formula & symmetry & case & functional & result & observed \\
\hline
rhombohedral W₂GaC & R3̄m & on the lattice of Nb2GaC & PBEsol & elastic constant C44 -51.03 GPa & - \\
tetragonal ZrVCu₂Pb₄ & P4mm & - & r²SCAN & elastic constant C44 -87.76 GPa; largest spin moment on one atom 2.947 μB & - \\
hexagonal Sc₄GaC₂Pb & P6̄m2 & - & PET-OMat-S (machine-learned potential) & elastic constant C44 41.45 GPa; Poisson's ratio (Hill average) 0.232; longitudinal speed of sound in a polycrystal 5.348 km/s; transverse speed of sound in a polycrystal 3.161 km/s; elastic Debye temperature 395.9 K & - \\
tetragonal VMnFe & P4/nmm & - & MACE-MPA-0 (machine-learned potential) & elastic constant C44 88.30 GPa; Poisson's ratio (Hill average) 0.300; longitudinal speed of sound in a polycrystal 6.362 km/s; transverse speed of sound in a polycrystal 3.398 km/s; elastic Debye temperature 492.0 K & - \\
trigonal Hg₄Zn₂Se₅Te & P3m1 & - & Stillinger-Weber (force field) & elastic constant C44 18.06 GPa; Poisson's ratio (Hill average) 0.338; longitudinal speed of sound in a polycrystal 3.324 km/s; transverse speed of sound in a polycrystal 1.643 km/s; elastic Debye temperature 183.1 K & - \\
rhombohedral InGaMgSe₄ & R3m & - & r²SCAN & elastic constant C44 12.58 GPa; Poisson's ratio (Hill average) 0.307; longitudinal speed of sound in a polycrystal 3.642 km/s; transverse speed of sound in a polycrystal 1.921 km/s; elastic Debye temperature 216.1 K & - \\
SrAg4Zn & P-6m2 & - & PBEsol & elastic constant C44 24.93 GPa; Poisson's ratio (Hill average) 0.340; longitudinal speed of sound in a polycrystal 3.757 km/s; transverse speed of sound in a polycrystal 1.850 km/s; elastic Debye temperature 226.3 K & - \\
Rb2PtF5 & P4/mmm & - & PET-MAD-S 1.6 (machine-learned potential) & elastic constant C44 7.80 GPa; Poisson's ratio (Hill average) 0.284; longitudinal speed of sound in a polycrystal 3.044 km/s; transverse speed of sound in a polycrystal 1.671 km/s; elastic Debye temperature 205.8 K & - \\
tetragonal Na₂CdSiSe₄ & I4̄2m & - & PBEsol & elastic constant C44 -1.98 GPa & - \\
rhombohedral Co₂RuAl₄ & R3m & - & MACE-MPA-0 (machine-learned potential) & elastic constant C44 54.24 GPa; Poisson's ratio (Hill average) 0.305; longitudinal speed of sound in a polycrystal 6.184 km/s; transverse speed of sound in a polycrystal 3.274 km/s; elastic Debye temperature 456.0 K & - \\
trigonal BaBe₂NiB₂O₆F₂ & P3̄ & - & PET-OMat-S (machine-learned potential) & elastic constant C44 48.38 GPa; Poisson's ratio (Hill average) 0.228; longitudinal speed of sound in a polycrystal 6.828 km/s; transverse speed of sound in a polycrystal 4.051 km/s; elastic Debye temperature 611.6 K & - \\
CdGa2SiAs4 & I-42m & - & PET-OMat-S+D3(BJ) (machine-learned potential) & elastic constant C44 43.83 GPa; Poisson's ratio (Hill average) 0.279; longitudinal speed of sound in a polycrystal 4.626 km/s; transverse speed of sound in a polycrystal 2.562 km/s; elastic Debye temperature 297.0 K & - \\
NaAlTe2 & I-42d & - & PBEsol & elastic constant C44 10.86 GPa & - \\
hexagonal Al₂O₃ & P6₃/mmc & - & MACE-MPA-0+D3(BJ) (machine-learned potential) & elastic constant C44 147.9 GPa; Poisson's ratio (Hill average) 0.278; longitudinal speed of sound in a polycrystal 10.15 km/s; transverse speed of sound in a polycrystal 5.628 km/s; elastic Debye temperature 892.5 K & Al2O3 (R-3c): transverse speed of sound 6.25 km/s (ceramic, AD995 alumina, density 3.88 g/cm3); Al2O3 (phase not stated): Poisson's ratio 0.27 (ceramic, 99.7 wt.% purity), longitudinal speed of sound 10.9 km/s, Debye temperature 920 K \\
CdPb4Te5 & I4/mmm & - & GFN1-xTB (tight binding) & elastic constant C44 10.81 GPa; Poisson's ratio (Hill average) 0.319 & - \\
rhombohedral Hf₆CSb & R3̄ & - & MACE-MPA-0 (machine-learned potential) & elastic constant C44 48.92 GPa; Poisson's ratio (Hill average) 0.307; longitudinal speed of sound in a polycrystal 3.988 km/s; transverse speed of sound in a polycrystal 2.103 km/s; elastic Debye temperature 258.6 K & - \\